r2SCAN+U run on monoclinic K2Sr2PuO6 (No. 12) finished: formation energy from the elements = -2.64 eV/atom
r2SCAN run on orthorhombic Nb2Rh5Ga (No. 55) finished: formation energy from the elements = -0.65 eV/atom
r2SCAN run on tetragonal K4RuO4 (No. 87) finished: formation energy from the elements = -1.42 eV/atom
r2SCAN run on orthorhombic La6Fe2Zn (No. 71) finished: formation energy from the elements = 0.02 eV/atom